Simulation summary

Within r²SCAN+rVV10, C10H11BrN4 [P-1, #2] is found to have an elastic tensor component C11 of 22.5 GPa, an elastic tensor component C12 of 9.9 GPa, an elastic tensor component C13 of 8.4 GPa, an elastic tensor component C22 of 17.4 GPa, an elastic tensor component C23 of 12.9 GPa and an elastic tensor component C33 of 19.1 GPa.
ordered Sc3.5Ga1.5N [Cmmm, #65] was studied in DFT-r2SCAN, where its elastic tensor component C44 equals 65.9 GPa, its elastic tensor component C55 equals 82.6 GPa and its elastic tensor component C66 equals 55.4 GPa.
Within DFT-r2SCAN, Sr2Ir2Sn [C2/c] is found to have an elastic tensor component C11 of 142 GPa, an elastic tensor component C12 of 52.3 GPa, an elastic tensor component C13 of 72.1 GPa, an elastic tensor component C22 of 97.0 GPa, an elastic tensor component C23 of 52.1 GPa and an elastic tensor component C33 of 136 GPa.
Within DFT-r2SCAN, ordered Mn2Ga0.5Al2.5 [C2/m, #12] is found to have an elastic tensor component C44 of 70.3 GPa, an elastic tensor component C55 of 69.2 GPa, an elastic tensor component C66 of 60.0 GPa, an elastic tensor component C15 of -12.3 GPa, an elastic tensor component C25 of -17.2 GPa and an elastic tensor component C35 of 14.8 GPa.
Within DFT-r2SCAN, Pd13Si2 [P-1, #2] is found to have an elastic tensor component C24 of -11.8 GPa, an elastic tensor component C25 of 8.1 GPa, an elastic tensor component C26 of 13.6 GPa, an elastic tensor component C34 of -14.0 GPa, an elastic tensor component C35 of -9.3 GPa and an elastic tensor component C36 of 13.8 GPa.
Within DFT-r2SCAN, Ag2CuAsS4 [I-4] is found to have an elastic tensor component C16 of -1.9 GPa.
Within r²SCAN+rVV10, C6H11NO2 [P-1, #2] is found to have an elastic tensor component C45 of -3.5 GPa, an elastic tensor component C46 of 0.3 GPa and an elastic tensor component C56 of -1.7 GPa.
Within DFT-r2SCAN, BaYGa3O7 [Cmm2, #35] is found to have an elastic tensor component C44 of 18.8 GPa, an elastic tensor component C55 of 51.4 GPa and an elastic tensor component C66 of 39.1 GPa.